{"compound": "CoNi9", "space_group": "Cmcm", "method": "r2SCAN", "enthalpy of formation [eV atom⁻¹]": 0.03}
{"compound": "YRhWO6", "space_group": "Pna21", "system": "(310) surface, on: cation", "method": "r2SCAN", "energy change upon H2O adsorption on a metal or metalloid ion [eV]": -1.67, "energy change upon NH3 adsorption on a metal or metalloid ion [eV]": -2.22, "adsorption energy difference (H2O minus NH3) at a metal or metalloid cation site [eV]": 0.55}
{"compound": "tetragonal Ba2O", "space_group": "No. 129", "method": "r2SCAN+rVV10", "net magnetic moment μ [μB/atom]": 0.00}
{"compound": "cubic yttrium pyrosilicate", "space_group": "No. 227", "system": "(110) facet", "method": "r2SCAN", "specific surface energy [J/m^2]": 1.04}
{"compound": "Y11Hf16N28", "space_group": "R-3m", "method": "r2SCAN", "mean atomic volume [A^3/atom]": 12.8}
{"compound": "TiTa6Fe6", "space_group": "R-3m", "system": "(01-15) surface", "method": "r2SCAN", "specific surface energy [J/m^2]": 2.94}
{"compound": "triclinic UO2(ClO4)2", "space_group": "No. 2", "method": "r2SCAN+rVV10", "enthalpy of formation [eV atom⁻¹]": -0.94}
{"compound": "tetragonal PbCu2O4", "space_group": "No. 88", "method": "r2SCAN+U", "theoretical E_g^dir [eV]": 0.21}
{"compound": "Rb5SnF4", "space_group": "I-4", "method": "r2SCAN", "net magnetic moment μ [μB/atom]": 0.00}
{"compound": "hexagonal TiVGaC", "space_group": "No. 186", "method": "r2SCAN", "net magnetic moment μ [μB/atom]": 0.00}
{"compound": "tetragonal Hf4Ti2Os4Au3", "space_group": "No. 139", "method": "r2SCAN", "shear elastic modulus [GPa]": 77, "E-modulus [GPa]": 204}
{"compound": "hexagonal Mg2Sn3O8", "space_group": "No. 186", "method": "r2SCAN", "ρ [g/cm^3]": 5.61, "signed distance to the hull of all other phases (positive above) [meV/atom]": 67, "E_coh [eV atom⁻¹]": 4.91}